First-principles data

[GGA-PBEsol] orthorhombic CaVO3 (Pnma), (100) surface, 8.0 Å film (remark: doubtful): workfunction = 3.74 eV
[HSE] Sc5Cu4Al, (101) film, about 13 Å thick ({510} on the underlying cubic axes), with Ag for the outermost Cu: net spin moment = 0.05 μB/atom
[GGA-PBEsol] monoclinic Ag₅Pd₂La₄(001) slab (P2/m), 8.9 Å film: workfunction = 3.84 eV
[MACE-MPA-0 (machine-learned potential)] tetragonal Al₄Ni₃Co₃Ta₂ (I4/mmm): polycrystalline shear wave velocity = 2.972 km/s, Debye temperature from elastic constants = 424.9 K